First-principles data

[optPBE-vdW] MoCo3Al2 (space group P4/mmm): density of states within about 0.4 eV of the Fermi level = 0.611 states/eV per atom
[DFT (LDA)] Sc2CuRu (space group P4/mmm, #123): density of states within about 0.4 eV of the Fermi level = 0.534 states/eV per atom, energy of mixing from ScRu and ScCu in the Pm-3m structure = -49.32 meV/atom
[r2SCAN+SOC] HfMoGe (space group Pnma, #62), (100) in-plane biaxial strain of +4.5%, no out-of-plane cell relaxation: density of states within about 0.4 eV of the Fermi level = 0.459 states/eV per atom
[rVV10] ZrMoTiTe6 (space group R3): density of states within about 0.4 eV of the Fermi level = 0.572 states/eV per atom, spin polarisation near the Fermi level = 1.09 %, shear modulus (Hill average) = 18.03 GPa, Young's modulus (Hill average) = 45.38 GPa, highest zone-centre vibration of the computed cell = 233.6 cm⁻¹, largest spin moment on one atom = 1.284 μB
[vdW-DF3-opt2] Mg3Hf3NiPd5 (space group Cmm2, #35), pressure: 8 GPa: density of states within about 0.4 eV of the Fermi level = 0.610 states/eV per atom
[DFT-r2SCAN] ZrScRh10 (space group C2/m, #12), -1.5% uniaxial deformation along [100]: density of states within about 0.4 eV of the Fermi level = 1.070 states/eV per atom, energy relative to the unstrained cell = 2.196 meV/atom, uniaxial stress, positive in tension = -3.302 GPa
[optB88-vdW] AuCu3 (space group R-3m, #166): density of states within about 0.4 eV of the Fermi level = 0.264 states/eV per atom
[DFT-HSE06] La3YSc4Sb4 (space group I4mm, #107), +1.8% [001]/[100] shear strain: density of states within about 0.4 eV of the Fermi level = 0.681 states/eV per atom, energy relative to the unstrained cell = 1.030 meV/atom, shear stress = 0.663 GPa
[DFT (LDA)] Ca2MgZnGa4Al2 (space group C222, #21): density of states within about 0.4 eV of the Fermi level = 0.246 states/eV per atom, energy of mixing from CaMgGa2Al and CaZnGa2Al in the I-4m2 structure = 5.903 meV/atom
[DFT (LDA)] Ca4Cu4SbAs3 (space group I4mm, #107), pressure: 20 GPa: density of states within about 0.4 eV of the Fermi level = 0.152 states/eV per atom
[DFT-r2SCAN] NbVB4 (space group Pmmm), 1 + 1 superlattice: density of states within about 0.4 eV of the Fermi level = 0.393 states/eV per atom, Drude plasma energy (mean over directions) = 6.410 eV, resistivity times mean free path, ρλ (mean over directions) = 7.333 10⁻¹⁶ Ω m²
[v2-sregTM] Sn7Ge4Si (space group P3m1, #156), +2.4% (0001) biaxial strain: density of states within about 0.4 eV of the Fermi level = 0.113 states/eV per atom